r²SCAN run on cubic calcium fluoride (CaF2) (#225), (110) surface plane, fluorite phase, 15.4 Å slab model, atomic positions optimized in a (1×1) cell, cleaved between atomic layers separated by 1.92 Å, each face exposing calcium and fluorine (remark: may be a surface state) finished: ionization potential (IP) of the highest occupied state = 7.07 eV
r²SCAN run on cubic silicon (Si) (#227), brittle cleavage along a (100) sheet of P solutes occupying Si lattice sites, Γ_P = 1.69 nm⁻² (1 per 4 primitive 2D cells), cell charge q = 0, cut between atomic planes spaced by 1.36 Å, post-cleavage state with P on the geometry-optimized surface (remark: may be a surface state) finished: ionization potential (IP) of the highest occupied state for the P-decorated surface = 5.20 eV
r²SCAN run on MgO (Fm-3m), (210) surface, 15.9 Å slab, relaxed in the 1×1 cell, cut between atomic planes 0.94 Å apart, with Mg and O outermost on both sides (remark: may be a surface state) finished: ionization potential (IP) of the highest occupied state = 5.57 eV